Calculated properties

At the optB88-vdW//rev-vdW-DF2 level, SiClF2* → SiF2* + Cl* on Si-terminated HfSi(210) (b < c < a) (remark: the same calculation in rev-vdW-DF2 missed its lab check) shows an activation barrier from the adsorbed reactant of 0.07 eV.
According to r2SCAN-D4//ωB97X-D3(BJ), the vapor-phase conversion of TiF4 and TiCl4 into TiClF3 and TiCl3F by exchange of ligands (remark: not checked against measurements; DFT didn't confirm the whole path) has a transition-state enthalpy at 298 K (relative to the separated reactants, singlet path, step 1 of 2) of -10.6 kJ/mol.
According to r2SCAN ΔSCF on r2SCAN+rVV10 geometries, an Al atom (bonded to C and 2 Cl, and to 3 Cu of the surface) of intact adsorbed AlMeCl2 on bare Cu(111) slab (adsorbed at an areal density of 1.14/nm²) (remark: its lab check passed, but had no case like this; its calibration, in a metal, may not carry over) has a core-level Al 2p3/2 binding energy (from the Fermi level, calibrated to one measured line) of 73.31 eV.
According to LC-ωPBE-D3(BJ)/SMD//B3LYP-D4, the aqueous cleavage of the Al-As bond of Al(OH)2(H2O)-AsH2 (a cluster model of AlAs) by OH⁻ (3 further explicit waters, etchant at 1 mol/L, hydrolysis) (remark: this method missed its lab check; includes the metal's uptake of water; the metal may hold too few waters) has a Gibbs energy of the reactant complex relative to the separated reactants (25 °C) of -57.7 kJ/mol, a Gibbs energy of the first transition state relative to the separated reactants (Al-As breaks, 25 °C) of -30.0 kJ/mol, a Gibbs energy of the intermediate relative to the separated reactants (with the bond broken and no new group other than water on the metal, 25 °C) of -47.0 kJ/mol and a Gibbs energy of the product complex relative to the separated reactants (25 °C) of -122.3 kJ/mol.
According to r2SCAN with a full core hole, an O atom (neighbours Zn at 1.94 Å (which has 4 O), In at 2.06 Å (5 O), In at 2.10 Å (6 O)) in amorphous In-Zn oxide (In:Zn = 1:2) (defect-free, quenched sample 2, 1 eV broadening, energy scale calibrated to ZnO's measured peak) (remark: not checked against measurements; a learned potential made the glass) has a peak cross-section of the O K-edge absorption (1st of 2 peaks) of 0.85 Mb and a peak cross-section of the O K-edge absorption (2nd of 2 peaks) of 0.85 Mb.
According to binary-encounter-Bethe (BEB) theory on Hartree-Fock orbitals with an ωB97M-V threshold, gaseous P(NHMe)3 (name: tris(methylamino)phosphine) (remark: not checked against measurements) has a total electron-impact ionization cross section at 50 eV of 17.6 Å², a total electron-impact ionization cross section at 70 eV of 18.7 Å², a total electron-impact ionization cross section at 100 eV of 18.2 Å², a total electron-impact ionization cross section at 200 eV of 14.5 Å², a total electron-impact ionization cross section at 500 eV of 8.50 Å² and a total electron-impact ionization cross section at 1000 eV of 5.15 Å².
At the LC-ωPBE-D3(BJ)/SMD//B3LYP-D4 level, Si–Si bond rupture in aqueous medium with NH2O⁻ as the etching species (silicon represented by the cluster SiHF2–SiH3) (3 extra explicit H2O, [etchant] = 1 M, associative pathway) (remark: this method missed its lab check; the change with temperature is unreliable) shows a log10 of the Eyring rate per bond in s⁻¹ (80 °C, 1 mol/L of etchant) of 4.2.
According to B3LYP-D4/C-PCM, the second intermediate in the aqueous cleavage of the Si-Si bond of SiH3-SiH3 (a cluster model of silicon) by F⁻ (4 further explicit waters, etchant at 1 mol/L, associative path; at this point: with the bond broken and a new group on the center) has a Si-Si distance (bond to the leaving group) of 4.090 Å, a Si-F distance (new bond) of 1.666 Å and an angle between the new bond and the bond to the leaving group of 97 degrees.
According to rev-vdW-DF2//r2SCAN+rVV10, Ta(NMe2)5 adsorbed on amorphous HfO2 with 6.7 F per nm² (undissociated, 0.84 molecules/nm²) (remark: not checked against measurements; one small patch, and a learned potential made the glass; the surface is metastable, as it has a lower form; a bond of the surface opens) has an adsorption energy (negative if bound) of -1.32 eV.
At the r2SCAN+rVV10//rev-vdW-DF2 level, the dissociation of adsorbed H2O to adsorbed OH and H on Ir(111) with 3.1 preadsorbed acetylacetonate ligands per nm² (1.61 nm² cell, acac: acetylacetonate) (remark: the same calculation in rev-vdW-DF2 missed its lab check on clean surfaces' barriers; the layer has a lower arrangement that the search missed; the barrier may be too high, as the path starts above the reactants' lowest state; counts from the reactant's rearranged layer; the top may be too high, as its layer is in a higher form than the reactant's; the search may have missed a lower arrangement of the layer; the clean surface's cell may differ in width) shows an energy of the transition state less that on the clean surface, both relative to the gas of -0.29 eV.
According to DD-r2SCAN, a vacancy–chlorine defect pair (v(Cd)–Cl(Te)) in zincblende CdTe in F-43m (lowest-energy configuration for each charge state) (remark: not checked against measurements) has a relaxation volume (charge -1, Fermi level at the valence band top) of -30.2 Å³, a relaxation volume (charge -1, Fermi level at the conduction band bottom) of -43.6 Å³, a slope of the formation energy with tensile biaxial strain in the (001) plane (charge -1, Fermi level at the valence band top) of 52 meV/%, a slope of the formation energy with tensile strain under uniaxial stress along [110] (charge -1, Fermi level at the valence band top, minimum over orientations) of 18 meV/% and a slope of the formation energy with tensile strain under uniaxial stress along [110] (charge -1, Fermi level at the valence band top, maximum over orientations) of 34 meV/%.
According to r²SCAN, an O atom (bonded to 2 Ga and 1 Zn; 3.47 Å from the defect) at interstitial H (charge -1; as a hydroxyl; nearest metals Ga at 2.3 Å, Ga at 2.4 Å, Ga at 2.6 Å, Ga at 2.7 Å and Zn at 3.1 Å) in non-crystalline Ga-Zn oxide of metal composition Ga:Zn = 5:1 (remark: such values missed their lab check; a learned potential made the glass; metals trap two of the electrons) has a quadrupole coupling C_Q of ¹⁷O of 6.20 MHz and a field-gradient asymmetry η of 0.19.
At the binary-encounter-Bethe (BEB) theory on G0W0 levels//ωB97X-D3(BJ) level, gaseous InH(OMe)2 (name: hydridodimethoxoindium) (remark: not checked against measurements) shows a total electron-impact ionization cross section at 70 eV of 14.5 Å², a total electron-impact ionization cross section at 100 eV of 14.5 Å², a total electron-impact ionization cross section at 200 eV of 12.1 Å², a total electron-impact ionization cross section at 500 eV of 7.42 Å² and a total electron-impact ionization cross section at 1000 eV of 4.59 Å².
At the ωB97M-V//ωB97X-D3(BJ) level, the reactant complex of the gas-phase ligand exchange NbH3Cp2 + AlH3 → NbH4Cp + AlH2Cp (spin-zero state) (remark: not checked against measurements) shows an enthalpy at 298 K relative to the separated reactants of -86.8 kJ/mol.
According to optB88-vdW//rev-vdW-DF2, HCOO on the (10-15) face of ruthenium precovered by N,N′-dimethylacetamidinate at 2.4 per nm² (1.69 nm² cell, Me-amd: N,N'-dimethylacetamidinate) (remark: the same calculation in rev-vdW-DF2 missed its lab check on clean surfaces; the clean surface's cell may differ in width) has a change in adsorption energy from the clean surface (positive if weaker) of 0.45 eV.
At the HSE06 on r2SCAN geometries level, an O atom (bonded to 3 In and 1 Zn; 2.52 Å from the defect) at an O vacancy (charge +2; the missing O was bonded to 2 In and 1 Zn; nearest metals In at 2.1 Å, Zn at 2.4 Å, In at 3.0 Å, Zn at 3.0 Å and In at 3.2 Å) in amorphous In-Zn oxide (In:Zn = 2:1) (remark: such values missed their lab check; a learned potential made the glass; includes a lasting rearrangement of the glass) shows a quadrupole coupling C_Q of ¹⁷O of 4.41 MHz.